DFT results

Calculations on Sr2PbO4 (I4/mmm) with SevenNet-l3i5 (machine-learned potential) (remark: without LO-TO splitting) yield an ω_max(Γ) of 551 cm⁻¹.
With GGA-PBEsol, we obtain for Al5P2AsN2 (I-4m2) (remark: doubtful: two programs disagree under PBEsol) a linear birefringence (e-ray index minus o-ray index) of 0.070.